At the PBEsol level, the V_Au⁰ defect in Y2AuCuSi2 (#187) (simulation box of 24 atoms) shows a density of states within about 0.4 eV of the Fermi energy of 0.452 states/eV per atom. At the HSE06 level, BaAg3In4 (#123) shows a density of states within about 0.4 eV of the Fermi energy of 0.380 states/eV per atom. At the r2SCAN level, Sr3ZnN (#221) shows a density of states within about 0.4 eV of the Fermi energy of 0.707 states/eV per atom. According to r2SCAN, Cd substituting for Ag (next to 7 Ag, 2 Au and 2 Ga) in Au3Ag7Ga (P3) (1 in 21) has a density of states within about 0.4 eV of the Fermi energy of 0.284 states/eV per atom. At the r2SCAN level, the V_Hf⁰ defect in HfZrCGe (#187) (simulation box of 32 atoms) shows a density of states within about 0.4 eV of the Fermi energy of 0.296 states/eV per atom. At the LDA level, As substituting for N (site 3 of 7) in Ga6Al2N7P (P3m1) (14.3% As) shows a density of states within about 0.4 eV of the Fermi energy of 0.086 states/eV per atom. According to r²SCAN+SOC, the Zr_Hf defect in HfTaN2 (#164) (1/9 substitution) has a density of states within about 0.4 eV of the Fermi energy of 0.410 states/eV per atom. At the rVV10 level, TaN (P-62m) shows a density of states within about 0.4 eV of the Fermi energy of 0.111 states/eV per atom. According to PBEsol, a neutral Ru-on-Zr antisite (11-fold site) in ZrRuSi (Cc) (36-atom cell) (remark: doubtful: the average over energy may be far from the value at the Fermi level itself, and can even change the other way) has a density of states within about 0.4 eV of the Fermi energy of 0.459 states/eV per atom. At the r²SCAN+rVV10 level, FeCoHfSi2 (#119) shows a density of states within about 0.4 eV of the Fermi energy of 0.451 states/eV per atom. According to PBEsol, the V_Sr⁰ defect in SrRu2BGe2 (#123) (simulation box of 24 atoms) has a density of states within about 0.4 eV of the Fermi energy of 0.239 states/eV per atom. At the r²SCAN+SOC level, S substituting for N (site 1 of 5) in Ta5WCN5 (Pm) (1 in 10) shows a density of states within about 0.4 eV of the Fermi energy of 0.228 states/eV per atom. At the r²SCAN+rVV10 level, the Fe_Al defect in A15 V3Al (1/8 substitution) shows a density of states within about 0.4 eV of the Fermi energy of 1.139 states/eV per atom, a DOS spin polarization near E_F of -11.92 %, a total spin magnetic moment of the cell of 9.723 μB and a largest on-site spin moment of 1.940 μB. According to HSE06, the v_Al⁰ defect in V6Al2C (#71) (simulation box of 36 atoms) has a density of states within about 0.4 eV of the Fermi energy of 0.409 states/eV per atom. At the BEEF-vdW level, Ga substituting for Mg in Mg2La3Au3Sn (Amm2) (1 in 8) shows a density of states within about 0.4 eV of the Fermi energy of 0.667 states/eV per atom. According to PBEsol, the V_Rh⁰ defect in Mo2IrRh (#25) (simulation box of 32 atoms) has a density of states within about 0.4 eV of the Fermi energy of 0.797 states/eV per atom.